DFT results

Within DFT (LDA), the Ca-Pb compound Ca3Pb in Pm-3m, no. 221 (remark: doubtful: the average over energy may be far from the value at the Fermi level itself, and can even change the other way) is found to have a DOS near EF (about ±0.2 eV) of 0.486 states/eV per atom and a mean Fermi speed of 2.277 10⁵ m/s. MoReS2Se2 in P-6m2, no. 187 (+0.5% biaxial strain parallel to (0001)) was studied in DFT (LDA), where its DOS near EF (about ±0.2 eV) equals 0.509 states/eV per atom. Within rSCAN, Fe3SO6 in R3, no. 146 is found to have a DOS near EF (about ±0.2 eV) of 0.545 states/eV per atom, a spin polarization ratio near the Fermi energy of -78.14 % and a maximum atom-resolved spin moment of 3.832 Bohr magnetons. Within DFT-PBE, titanium vanadium oxide (TiVO4) in I-4m2, no. 119 (under 4 GPa pressure) is found to have a DOS near EF (about ±0.2 eV) of 0.508 states/eV per atom, a spin polarization ratio near the Fermi energy of 96.04 % and a maximum atom-resolved spin moment of 1.096 Bohr magnetons. Within DFT (r2SCAN), the Nb-Ag compound NbAg3 in Pm-3m, no. 221 is found to have a DOS near EF (about ±0.2 eV) of 2.085 states/eV per atom and a mean Fermi speed of 1.837 10⁵ m/s. rocksalt TiC in Fm-3m, no. 225 (under 2 GPa pressure) was studied in DFT-PBE, where its DOS near EF (about ±0.2 eV) equals 0.149 states/eV per atom. YCo2Ge2 in I4/mmm was studied in DFT (LDA), where its DOS near EF (about ±0.2 eV) equals 0.669 states/eV per atom. Within PBE+D3(BJ), indium niobium sulfide (InNbS4) in P-6m2, no. 187 (+0.8% biaxial strain parallel to (0001)) is found to have a DOS near EF (about ±0.2 eV) of 1.037 states/eV per atom, a strain energy Es of 1.296 meV per atom and a ⟨σ∥⟩ (tension positive) of 1.021 GPa. GeGa2Se2Te2 in I-4m2 was studied in DFT-PBE, where its DOS near EF (about ±0.2 eV) equals 0.408 states/eV per atom. Ti2CSe2 in I4/mmm, no. 139 (under 6 GPa pressure) was studied in DFT (LDA) (remark: doubtful), where its DOS near EF (about ±0.2 eV) equals 0.414 states/eV per atom. K2MoCl3Br3 in R3m, no. 160 (-2.25% uniaxial deformation along [0001]) was studied in DFT (LDA), where its DOS near EF (about ±0.2 eV) equals 0.596 states/eV per atom, its spin polarization ratio near the Fermi energy equals 99.99 % and its maximum atom-resolved spin moment equals 1.628 Bohr magnetons. Within DFT (r2SCAN), the In-Cu compound InCu2 in P6/mmm, no. 191 is found to have a DOS near EF (about ±0.2 eV) of 0.209 states/eV per atom and a mean Fermi speed of 11.75 10⁵ m/s. Within WC, GeSi4C4Sn in P3m1, no. 156 is found to have a DOS near EF (about ±0.2 eV) of 0.132 states/eV per atom. Within GFN1-xTB (tight binding), SnSi3C2Ge2 in Pmm2, no. 25 (+0.8% biaxial strain parallel to (001)) is found to have a DOS near EF (about ±0.2 eV) of 0.189 states/eV per atom, a strain energy Es of 1.039 meV per atom and a ⟨σ∥⟩ (tension positive) of 1.214 GPa. Pd2NiPtGe4 in Pm was studied in SCAN, where its DOS near EF (about ±0.2 eV) equals 0.298 states/eV per atom. Within DFT (r2SCAN), α-Ti (+1.5% biaxial strain in (0001), no Poisson relaxation) is found to have a DOS near EF (about ±0.2 eV) of 0.928 states/eV per atom, a mean Fermi speed of 3.125 10⁵ m/s, a strain energy Es of 6.597 meV per atom and a ⟨σ∥⟩ (tension positive) of 3.933 GPa. the Ni-Cu compound NiCu4 in C2/m, no. 12 (+3% biaxial strain parallel to (001)) was studied in WC, where its DOS near EF (about ±0.2 eV) equals 0.447 states/eV per atom, its strain energy Es equals 9.634 meV per atom and its ⟨σ∥⟩ (tension positive) equals 3.437 GPa. the Co-Pt-Ag-Al compound CoPtAgAl in F-43m, no. 216 (lattice fixed to that of RuPtAgAl) was studied in DFT-PBEsol, where its DOS near EF (about ±0.2 eV) equals 0.966 states/eV per atom, its mean Fermi speed equals 3.263 10⁵ m/s, its spin polarization ratio near the Fermi energy equals -53.51 % and its maximum atom-resolved spin moment equals 1.115 Bohr magnetons. Within DFT (LDA), the V-Pt-Ni compound VPtNi in Imm2, no. 44 (-2% uniaxial deformation along [100]) is found to have a DOS near EF (about ±0.2 eV) of 0.742 states/eV per atom and a mean Fermi speed of 3.937 10⁵ m/s. Within DFT (r2SCAN), the Th-Au-Al compound ThAu2Al2 in P4/nmm, no. 129 is found to have a DOS near EF (about ±0.2 eV) of 0.362 states/eV per atom. Within DFT-PBEsol, K2TeBrF6 in Fm-3m (at 2 GPa) is found to have a DOS near EF (about ±0.2 eV) of 0.342 states/eV per atom. Within DFT (LDA), TaTiSi2 in Cmmm is found to have a DOS near EF (about ±0.2 eV) of 0.514 states/eV per atom, a Hill-averaged shear modulus GH of 75.76 GPa and a Young's modulus (Voigt–Reuss–Hill average) of 197.9 GPa. Within DFT (r2SCAN), CuZr in Pm-3m is found to have a DOS near EF (about ±0.2 eV) of 0.551 states/eV per atom, a mean Fermi speed of 4.592 10⁵ m/s, a spin polarization ratio near the Fermi energy of -5.32 % and an energy relative to the Cm phase of 24.31 meV per atom. Within DFT-PBEsol, tantalum niobium carbide (TaNb4C5) in C2/m, no. 12 (+1.5% uniaxial deformation along [010]) is found to have a DOS near EF (about ±0.2 eV) of 0.348 states/eV per atom, a strain energy Es of 3.487 meV per atom and a σ_uniaxial (tensile > 0) of 6.940 GPa.